Q: What does r²SCAN+rVV10 give for P63/mmc GaS (0001) with a P-62m Pd2Si (10-10) overlayer (remark: this method failed a lab check: work of separation)?
A: The separation work is 0.73 J/m2.

Task: estimate the r²SCAN+rVV10 result for P-62m CaAgAs(10-10) on C2221 Y3TaO7(110).
Answer: separation work 1.49 J/m2, minimum distance across the interface d_min 2.15 Å and interfacial dipole shift 0.27 eV

Q: What does r²SCAN+rVV10 give for Fd-3m Bi2Ir2O7 (100) with a Pm-3m HfRu (100) overlayer?
A: The separation work is 6.14 J/m2, the minimum distance across the interface d_min is 1.93 Å and the CPD is -0.03 eV.

Q: What does r²SCAN+rVV10 give for Li (110) deposited on CoSi2 (111) (remark: this method failed its lab check)?
A: The ideal work of separation (W_sep) is 2.56 J/m2, the work of adhesion (capped at twice the metal surface energy) is 1.10 J/m2 and the wetting angle is 0 °.

Q: What does r²SCAN+rVV10 give for Pmmn Cu3Al(100) on Cmc21 Si2N2O(010) (remark: this method failed a lab check: work of separation)?
A: The separation work is 2.02 J/m2.

Q: What does r²SCAN+rVV10 give for P4/mbm Nb3Si2 (100) with a Pmmn Cu3Sn (001) overlayer?
A: The separation work is 3.12 J/m2, the minimum distance across the interface d_min is 2.30 Å and the CPD is 1.18 eV.

Task: estimate the r²SCAN+rVV10 result for F-43m ZnSe (110) with a P4/mmm Sr2Nb5O9 (001) overlayer (remark: this method failed a lab check: work of separation).
Answer: separation work 0.61 J/m2

Task: estimate the r²SCAN+rVV10 result for R-3m KTbS2 (0001) with a Fm-3m LaH2 (111) overlayer (remark: this method failed a lab check: work of separation).
Answer: separation work 0.25 J/m2

Task: estimate the r²SCAN+rVV10 result for P63mc CdS (11-20) with a P-3m1 Sb2Te (0001) overlayer (remark: this method failed a lab check: work of separation).
Answer: separation work 0.27 J/m2

Task: estimate the r²SCAN+rVV10 result for Pnma IrGe (011) with a Pnma PtSi (011) overlayer.
Answer: separation work 3.59 J/m2, minimum distance across the interface d_min 2.34 Å and CPD 0.23 eV

Q: What does r²SCAN+rVV10 give for Fddd TiGe2 (111) with a P4/mmm BaNb4O6 (100) overlayer?
A: The separation work is 2.10 J/m2, the minimum distance across the interface d_min is 2.51 Å and the CPD is -1.10 eV.

Task: estimate the r²SCAN+rVV10 result for Cmce LaOS (201) with a P-31m BaSb2O6 (11-20) overlayer.
Answer: separation work 1.56 J/m2, minimum distance across the interface d_min 1.96 Å and interfacial dipole shift 0.48 eV

Task: estimate the r²SCAN+rVV10 result for R-3m MoB2 (10-14) with a Pmmn Ag3Sn (100) overlayer.
Answer: separation work 2.18 J/m2, minimum distance across the interface d_min 2.27 Å and CPD -0.22 eV

Task: estimate the r²SCAN+rVV10 result for Au(111) on B-ended VB2(0001) (aluminium diboride structure).
Answer: ideal work of separation (W_sep) 2.48 J/m2, work of adhesion (capped at twice the metal surface energy) 2.45 J/m2 and interfacial separation 2.14 Å

Q: What does r²SCAN+rVV10 give for Fd-3m Lu2Ti2O7 (110) with a R-3m LaSb5O12 (10-14) overlayer?
A: The separation work is 1.31 J/m2, the minimum distance across the interface d_min is 1.89 Å and the interfacial dipole shift is 0.30 eV.

Task: estimate the r²SCAN+rVV10 result for I-42d CuGaS2 (103) with an I4/mmm Ba4Sb2O (101) overlayer.
Answer: separation work 1.49 J/m2, minimum distance across the interface d_min 1.90 Å and interfacial dipole shift -3.52 eV

Q: What does r²SCAN+rVV10 give for Im-3m Fe(100) on I-42m Cu2HgGeS4(001) (remark: this method failed a lab check: work of separation)?
A: The separation work is 2.44 J/m2.

Q: What does r²SCAN+rVV10 give for R-3m CuInO2 (01-12) with a P63mc CdBr2 (0001) [4H polytype] overlayer?
A: The separation work is 0.34 J/m2, the minimum distance across the interface d_min is 3.10 Å and the interfacial dipole shift is -0.43 eV.

Q: What does r²SCAN+rVV10 give for Pb (111) deposited on MoN (10−10)?
A: The ideal work of separation (W_sep) is 0.96 J/m2, the work of adhesion (capped at twice the metal surface energy) is 0.93 J/m2, the wetting angle is 0 ° and the interfacial separation is 2.31 Å.

Q: What does r²SCAN+rVV10 give for P4/nmm SnO (001) with a P-3m1 HfS2 (0001) overlayer?
A: The separation work is 0.23 J/m2, the minimum distance across the interface d_min is 3.67 Å and the interfacial dipole shift is 0.91 eV.

Q: What does r²SCAN+rVV10 give for Mo(110) on ZnF2(100) (rutile structure) (remark: the interface didn't stay intact; this method failed a lab check: a work of adhesion's change between two substrates)?
A: The ideal work of separation (W_sep) is 1.81 J/m2, the work of adhesion (capped at twice the metal surface energy) is 1.81 J/m2 and the wetting angle is 118 °.

Q: What does r²SCAN+rVV10 give for Fm-3m LuN (100) with an Amm2 BaTiO3 (010) overlayer?
A: The separation work is 1.03 J/m2, the minimum distance across the interface d_min is 2.18 Å and the interfacial dipole shift is -0.18 eV.

Task: estimate the r²SCAN+rVV10 result for Pnma YScO3 (110) with a P6/mmm LaGa2 (0001) overlayer (remark: this method failed a lab check: work of separation).
Answer: separation work 1.37 J/m2

Task: estimate the r²SCAN+rVV10 result for P63/mmc Mg (0001) with an Im-3m Ta (110) overlayer.
Answer: separation work 2.75 J/m2, minimum distance across the interface d_min 2.95 Å and CPD 1.02 eV